Simulation summary

* RbSrSbCl₆ (P312, No. 149): r²SCAN+rVV10 shifted to the HSE06 gap E_onset (direct absorption, α = 1/μm) 4.39 eV, calculated onset–gap separation (E_onset − E_gap) 0.03 eV, E_onset (direct absorption, α = 10/μm) 4.49 eV, direct optical absorption coefficient α at λ = 589 nm 0.00 per μm, photovoltaic efficiency limit of a 0.5 μm film from direct optical transitions 0.0 %
* SrAl₂S₄ (I422, No. 97): r²SCAN shifted to the HSE06 gap E_onset (direct absorption, α = 1/μm) 5.33 eV, calculated onset–gap separation (E_onset − E_gap) 0.38 eV, E_onset (direct absorption, α = 10/μm) 5.67 eV, direct optical absorption coefficient α at λ = 589 nm 0.00 per μm, photovoltaic efficiency limit of a 0.5 μm film from direct optical transitions 0.0 %
* Cs₅SbS₄F₂ (Amm2, No. 38): r²SCAN+rVV10 shifted to the HSE06 gap E_onset (direct absorption, α = 1/μm) 3.69 eV, calculated onset–gap separation (E_onset − E_gap) 0.32 eV, E_onset (direct absorption, α = 10/μm) 4.08 eV, direct optical absorption coefficient α at λ = 589 nm 0.00 per μm, photovoltaic efficiency limit of a 0.5 μm film from direct optical transitions 0.7 %
* C19H13BrO (P-1): r²SCAN+rVV10 shifted to the HSE06 gap E_onset (direct absorption, α = 1/μm) 3.04 eV, calculated onset–gap separation (E_onset − E_gap) 0.05 eV, E_onset (direct absorption, α = 10/μm) 3.10 eV, direct optical absorption coefficient α at λ = 589 nm 0.00 per μm, photovoltaic efficiency limit of a 0.5 μm film from direct optical transitions 4.1 %
* SrIBr (C2/m, No. 12): r²SCAN+rVV10 shifted to the HSE06 gap E_onset (direct absorption, α = 1/μm) 5.30 eV, calculated onset–gap separation (E_onset − E_gap) 0.22 eV, E_onset (direct absorption, α = 10/μm) 5.68 eV, direct optical absorption coefficient α at λ = 589 nm 0.00 per μm, photovoltaic efficiency limit of a 0.5 μm film from direct optical transitions 0.0 %
* C₆H₆O₃ (P-1, No. 2): r²SCAN+rVV10 shifted to the HSE06 gap E_onset (direct absorption, α = 1/μm) 4.07 eV, calculated onset–gap separation (E_onset − E_gap) 0.24 eV, E_onset (direct absorption, α = 10/μm) 4.09 eV, direct optical absorption coefficient α at λ = 589 nm 0.00 per μm, photovoltaic efficiency limit of a 0.5 μm film from direct optical transitions 0.0 %
* Sn2GeF8 (C2/m): r²SCAN+rVV10 shifted to the HSE06 gap E_onset (direct absorption, α = 1/μm) 5.03 eV, calculated onset–gap separation (E_onset − E_gap) 0.11 eV, E_onset (direct absorption, α = 10/μm) 5.11 eV, direct optical absorption coefficient α at λ = 589 nm 0.00 per μm, photovoltaic efficiency limit of a 0.5 μm film from direct optical transitions 0.0 %
* Cs₂HgPdF₆ (I4/mmm, No. 139): r²SCAN shifted to the HSE06 gap E_onset (direct absorption, α = 1/μm) 3.16 eV, calculated onset–gap separation (E_onset − E_gap) 0.21 eV, E_onset (direct absorption, α = 10/μm) 3.25 eV, direct optical absorption coefficient α at λ = 589 nm 0.00 per μm, photovoltaic efficiency limit of a 0.5 μm film from direct optical transitions 2.8 %